Q: What does rVV10+SOC give for the barium silicide BaSi2 (P6/mmm, #191)?
A: The DOS within ~0.2 eV of EF is 0.649 states/eV per atom and the avg. Fermi velocity vF is 5.254 10⁵ m/s.

Q: What does rev-vdW-DF2 give for TaMo2S3Se3 (Cm, #8) (+1.5% biaxial strain parallel to (001))?
A: The DOS within ~0.2 eV of EF is 0.373 states/eV per atom, the elastic strain energy is 2.935 meV per atom and the direction-averaged in-plane stress σip (positive for tension) is 1.692 GPa.

Q: What does DFT (PBEsol) give for Lu2SiSe (R-3m)?
A: The DOS within ~0.2 eV of EF is 0.249 states/eV per atom, the avg. Fermi velocity vF is 5.164 10⁵ m/s, the Hill-averaged shear modulus GH is 45.29 GPa, the isotropic Young's modulus in the Voigt–Reuss–Hill (VRH) scheme is 112.9 GPa, the C11 is 122.8 GPa and the C12 is 43.66 GPa.

Q: What does SOGGA give for Ni3Cu2Zn3 intermetallic (Immm, #71) (+3% (001) biaxial strain, out-of-plane dimension fixed)?
A: The DOS within ~0.2 eV of EF is 0.421 states/eV per atom.

Task: estimate the HSE06 hybrid DFT result for Mn2CoSn intermetallic (F-43m, #216).
Answer: DOS within ~0.2 eV of EF 0.224 states/eV per atom, spin polarization near the Fermi level 11.48 % and largest single-site spin moment (m_max) 3.948 μB

Task: estimate the r2SCAN meta-GGA result for WTi2Al3 intermetallic (Amm2, #38) (under uniaxial strain of +1.2% in the [001] direction).
Answer: DOS within ~0.2 eV of EF 0.629 states/eV per atom, elastic strain energy 0.801 meV per atom and uniaxial stress (tension positive) 1.535 GPa

Task: estimate the LAK result for the scandium carbide Sc2C (P-3m1, #164).
Answer: DOS within ~0.2 eV of EF 0.658 states/eV per atom and avg. Fermi velocity vF 2.290 10⁵ m/s

Q: What does DFT (PBEsol) give for CoNi7 intermetallic (Fm-3m, #225) (-1% biaxial strain parallel to (001))?
A: The DOS within ~0.2 eV of EF is 1.551 states/eV per atom, the spin polarization near the Fermi level is -80.36 %, the largest single-site spin moment (m_max) is 1.674 μB, the elastic strain energy is 2.088 meV per atom and the direction-averaged in-plane stress σip (positive for tension) is -3.192 GPa.

Q: What does HSE03 give for C11b U2Mo?
A: The DOS within ~0.2 eV of EF is 1.656 states/eV per atom and the avg. Fermi velocity vF is 2.826 10⁵ m/s.

Q: What does DFT (PBEsol) give for Mo2IrAg2Pt3 intermetallic (Pmm2, #25) (using the Mo2IrCo2Pt3 cell parameters)?
A: The DOS within ~0.2 eV of EF is 0.800 states/eV per atom, the Hill-averaged shear modulus GH is 120.1 GPa, the isotropic Young's modulus in the Voigt–Reuss–Hill (VRH) scheme is 327.1 GPa, the Voigt-Reuss-Hill Poisson ratio ν_VRH is 0.362, the polycrystalline P-wave velocity is 5.597 km/s and the transverse wave speed cT in a polycrystalline solid is 2.601 km/s.

Task: estimate the SCAN result for the titanium carbide Ti2C (P-3m1, #164).
Answer: DOS within ~0.2 eV of EF 0.717 states/eV per atom and avg. Fermi velocity vF 2.683 10⁵ m/s

Task: estimate the r2SCAN meta-GGA result for PtInPb intermetallic (P4/nmm, #129) (using the PtAlIn cell parameters).
Answer: DOS within ~0.2 eV of EF 0.291 states/eV per atom

Task: estimate the TM result for the vanadium boride VB (Pnma, #62).
Answer: DOS within ~0.2 eV of EF 0.258 states/eV per atom

Task: estimate the DFT-LDA result for SnHfReS6 (P3m1).
Answer: DOS within ~0.2 eV of EF 0.354 states/eV per atom, spin polarization near the Fermi level 29.13 % and largest single-site spin moment (m_max) 0.603 μB

Task: estimate the DFT-LDA result for Mo2VTe6 (C2/m).
Answer: DOS within ~0.2 eV of EF 0.677 states/eV per atom, spin polarization near the Fermi level 24.94 % and largest single-site spin moment (m_max) 1.227 μB

Task: estimate the r2SCAN meta-GGA result for the copper mercury fluoride CuHgF5 (C2/m, #12).
Answer: DOS within ~0.2 eV of EF 0.206 states/eV per atom, spin polarization near the Fermi level 42.61 % and largest single-site spin moment (m_max) 1.046 μB